formula, space group, case, theory, remark, formation energy (E_F = E_g/2) [eV]
cubic dysprosia, -, "Sb_{Dy} center, Wyckoff position 8a at (0, 0, 0), chemical potentials most favourable to the defect", r²SCAN with HSE06 band edges, -, 0.74
Nb2O2(SO4)3, Pna21, "W on Nb's site, site 4a at 0.06 0.12 0, in the growth that favours it most", r²SCAN with HSE06 band edges, -, -0.08
titanium orthosilicate, "F-43m, cubic", "Al_{Ti} center, in the growth limit that most favours this defect", r²SCAN with HSE06 band edges, further charges may be stable, 0.56
Sr2Hf3O8, C2/m, "F on O's site, site 8j at 0.1 0.22 0.89, in the growth that favours it most", r²SCAN with HSE06 band edges, further charges may be stable, -0.95
Zn2AlO2N, "Cmc21, orthorhombic", "N_{O} center, reservoirs: phases into which the host would decompose", r²SCAN with HSE06 band edges, -, 1.38
tetragonal YOF, P4/nmm, "O on F's site, in the growth that favours it most", r²SCAN with HSE06 band edges, -, -0.85
Bi4V2O11 (bismuth vanadium oxide), "P-1, triclinic", "antisite vanadium on the Bi sublattice, 2i site at (0.26, 0.09, 0.35), under the growth conditions most favorable for the defect", r²SCAN with HSE06 band edges, further charges may be stable, 0.37
yttrium carbodiimide, "R-3c, rhombohedral", "Ca_{Y} center, reservoirs: phases into which the host would decompose", r²SCAN with HSE06 band edges, further charges may be stable, 1.01
AgMnO4, P21/c, "W on Mn's site, in equilibrium with the phases into which the crystal would decompose", r²SCAN with HSE06 band edges, -, 0.45
MgCd3Te4, I-42m, "interstitial Cd, in the growth that favours it most", r²SCAN+rVV10 with HSE06 band edges, further charges may be stable, 1.00
barium aluminum niobate, "Fm-3m, cubic", "Nb_{Al} center, in the growth limit that most favours this defect", r²SCAN with HSE06 band edges, further charges may be stable, -2.28
beta-barium orthotitanate, -, "Al_{Ti} center, in the growth limit that most favours this defect", r²SCAN with HSE06 band edges, further charges may be stable, -0.51
Be2SnGeP4, I-4, "Mn on Sn's site, in the growth that favours it most", r²SCAN with HSE06 band edges, -, 1.25
Al4GeO8, "C2/m, monoclinic", "Al_{Ge} center, in the growth limit that most favours this defect", r²SCAN with HSE06 band edges, further charges may be stable, 0.04
Na2BeB2O5, C2/c, "interstitial B, in the growth that favours it most", r²SCAN with HSE06 band edges, further charges may be stable, 3.11
CaGe4O9, "C2, monoclinic", "Cr_{Ge} center, 4c position, (x, y, z) = (0.22, 0.29, 0.32), growth chemical potentials minimizing the defect's E_form", r²SCAN with HSE06 band edges, -, 1.12
BaZn2O3 (barium zinc oxide), "Immm, orthorhombic", "La_{Ba} center, in the growth limit that most favours this defect", r²SCAN with HSE06 band edges, further charges may be stable, 0.20
Bi2W2O9 (bismuth tungsten oxide), "Pbcn, orthorhombic", "Co_{W} center, in the growth limit that most favours this defect", r²SCAN with HSE06 band edges, further charges may be stable, 3.35
ilmenite-type LN, -, "Cl_{O} center, in the growth limit that most favours this defect", r²SCAN with HSE06 band edges, -, 0.42
rhombohedral LAO, "R-3c, rhombohedral", "Zr_{La} center, in the growth limit that most favours this defect", r²SCAN with HSE06 band edges, -, 0.56
Ba2ZnMoO6 (barium zinc molybdenum oxide), "Fm-3m, cubic", "Eu_{Ba} center, in the growth limit that most favours this defect", r²SCAN with HSE06 band edges, further charges may be stable, 0.39
LaV2O6(IO3), Pbcm, "Mo on V's site, site 4d at 0.18 0.77 0.25, in equilibrium with the phases into which the crystal would decompose", r²SCAN with HSE06 band edges, further charges may be stable, 0.32
Hf3O3N2, Cm, "Cl on O's site, site 2a at 0.81 0 0.32, in the growth that favours it most", r²SCAN with HSE06 band edges, -, 1.23
Ti3GeO8, "C222, orthorhombic", "Cl_{O} center, Wyckoff position 8l (0.25, 0.46, 0.75), growth limit with the lowest defect formation energy", r²SCAN with HSE06 band edges, further charges may be stable, 0.96
La2Ti2SiO9, "C2/m, monoclinic", "Al_{Ti} center, 4g site at (0, 0.24, 0), under growth conditions most favorable to the defect", r²SCAN with HSE06 band edges, -, 0.18
monoclinic aluminium niobate, "C2/m, monoclinic", "V_{O} center, 4i site at (0.14, 0, 0.03), under the growth conditions most favorable for the defect", r²SCAN with HSE06 band edges, -, -0.16
Al5As3S3, Pmm2, "Mn on Al's site, site 2h at 0.5 0.18 0.5, in the growth that favours it most", r²SCAN with HSE06 band edges, -, 0.88
Pb2Ti3O8 (lead titanium oxide), "C2/m, monoclinic", "Ti_{i} center, in the growth limit that most favours this defect", r²SCAN+rVV10 with HSE06 band edges, further charges may be stable, 0.11
ilmenite-type TiSnO3, R-3, "Al on Ti's site, in the growth that favours it most", r²SCAN+rVV10 with HSE06 band edges, -, 0.18
CuMgVO4 (copper magnesium vanadium oxide), "Cmcm, orthorhombic", "Mo_{V} center, in the growth limit that most favours this defect", r²SCAN with HSE06 band edges, further charges may be stable, 1.21
Al2(CN2)3, "R-3c, rhombohedral", "Ti_{Al} center, reservoirs: phases into which the host would decompose", r²SCAN with HSE06 band edges, -, 0.72
MgGe2O5, "P-1, triclinic", "Al_{Ge} center, 1b site (0, 0, 0.5), under growth conditions most favorable to the defect", r²SCAN with HSE06 band edges, further charges may be stable, 0.51